First-principles data

Cr5Si3 (I4/mcm), Si 2p core level, reference: silicon, in space group 227
functional: r²SCAN
binding energy EB (EF = 0): 98.80 eV
core-level shift (CLS): 0.01 eV
initial-state contribution to the core-level shift: 0.22 eV
screening correction to the initial-state core-level shift: -0.21 eV